HSE06 hybrid DFT gives ordered Zn₀.₂Cd₀.₈S (I4̄) a median optical transition energy E_med of 7.152 eV.
HSE06 hybrid DFT gives VNbTa₂O₁₀ (P4̄m2) a median optical transition energy E_med of 8.147 eV and an energy relative to the composition-weighted average of TaVO₅ and TaNbO₅ in their P4/n forms of 12.46 meV/atom.
r2SCAN+rVV10 gives ordered MgTe₀.₅Se₀.₅ (P4/mmm) a median optical transition energy E_med of 5.511 eV and an energy relative to the composition-weighted average of MgSe and MgTe in their Fm3̄m forms of 59.08 meV/atom.
HSE06 hybrid DFT gives BaTaNO2 (Imma) a median optical transition energy E_med of 7.186 eV.
GGA-PBEsol predicts that Sn₂Ge₃STe₄ (Cm) has a median optical transition energy E_med of 1.477 eV and a hole effective mass (harmonic mean over directions) of 0.267 m_e.
HSE06 hybrid DFT gives TiNa₂F₆ (P3̄1m) a median optical transition energy E_med of 11.42 eV.
RS-DDH predicts that Mg2GaAlIn2O8 (Cm) has a median optical transition energy E_med of 12.41 eV.
EV93 predicts that AlNa₂BS₄ (C2) has a median optical transition energy E_med of 7.008 eV.
r2SCAN meta-GGA gives Hg₂AgCu₃Si₂Se₄Te₄ (C2) a median optical transition energy E_med of 3.323 eV and an energy relative to the composition-weighted average of Cu₂HgSiSe₂Te₂ and Ag₂HgSiSe₂Te₂ in their Aem2 forms of 12.33 meV/atom.
HSEsol predicts that SnZn₂Se₂S₂ (P2) has a median optical transition energy E_med of 6.298 eV.
HSE06+D3(BJ) gives V₂Se₃SH₂ (Pm) a median optical transition energy E_med of 4.121 eV.
HSE06 hybrid DFT gives Zn₆Te₅Se (I222) a median optical transition energy E_med of 4.397 eV.